HSE06 hybrid DFT run on V2MoCr [No. 225], +1.5% strain applied along the [110] axis finished: calculated band gap = 0.0 eV